Computed values

Compound & Symmetry & Method & Near-Fermi-level density of states (DOS, window half-width ≈ 0.4 eV) [states/eV per atom] \\
\hline
TaZnAl2 & P4/mmm & HISS & 0.295 \\